[r2SCAN+rVV10 shifted to the HSE06 gap] InSb3S6 in Cmc2_1: calculated absorption onset energy minus bandgap = 0.04 eV, direct absorption edge (α = 10 μm⁻¹) = 2.43 eV, direct absorption coefficient at 589 nm = 1.9 per μm, ideal solar cell efficiency for a 0.5 μm thick absorber with direct absorption only = 20.9 %
[r2SCAN shifted to the HSE06 gap] Mg2MnSc3S8 in C2/m: refractive index in the long-wavelength limit = 2.74, electronic contribution to the dielectric constant = 7.52, refractive index at 589 nm = 2.28, zero-frequency electronic birefringence Δn(0) = 0.272, birefringence at 589 nm = 0.380, direct absorption edge (α = 1 μm⁻¹) = 1.05 eV
[r2SCAN+rVV10] Sc5PTe5 in C2/m: average net Bader charge per Sc atom = 1.63 e, average net Bader charge per P atom = -1.95 e, average net Bader charge per Te atom = -1.24 e
[r2SCAN+rVV10] BaAg2BiP in P4/nmm: average Bader volume per Ba atom = 26.6 Å^3, average Bader volume per Ag atom = 21.3 Å^3, average Bader volume per Bi atom = 31.1 Å^3, average Bader volume per P atom = 23.8 Å^3